Simulation summary

SevenNet-l3i5 (machine-learned potential) predicts that ordered AcLa₂O₄I₀.₅Br₀.₅ (I4/mmm) has a volume of 21.6 Å³/atom.

PET-OMAD-S (machine-learned potential) gives the (11-20) surface of Y3C (R-3m) (3.5 Å film) a surface energy of 1.02 J/m2.

vdW-DF3-opt1 predicts that SnGaPd₂Sr (P4/nmm) has a calculated band gap of 0.00 eV.

DFT (PBEsol) gives an Al atom occupying a Ge lattice site (AlGe) in ZrNi₂Ge₂ (I4/mmm) (1/10 substitution) a substitution energy of 0.31 eV.

HSE06 hybrid DFT predicts that the (101) surface of ordered Ta₀.₂Nb₀.₈Mn (P4/mmm) (film 11.9 angstroms in thickness) has a work function of 3.73 eV.

DFT (PBEsol) gives PdPtSi₂ (P2₁/m) (-2% biaxial strain in the (100) plane, indexed on the ordered cell) a density of states within about 0.4 eV of the Fermi level of 0.246 states/eV per atom.

PET-MAD-S 1.6 (machine-learned potential) gives HfTi3P5 (Cm) a shear modulus (Hill average) of 80.80 GPa, a Young's modulus (Hill average) of 192.7 GPa, a highest zone-centre vibration of the computed cell of 412.6 cm⁻¹, an energy of mixing from Ti4P5 and Hf4P5 in the I4/m structure of 7.249 meV/atom, a Poisson's ratio (Hill average) of 0.192 and a longitudinal speed of sound in a polycrystal of 6.457 km/s.

DFT-LDA predicts that the (101) surface of Pd₄IrMg₅ (P4/mmm) (film 9.3 angstroms in thickness) has a work function of 3.73 eV.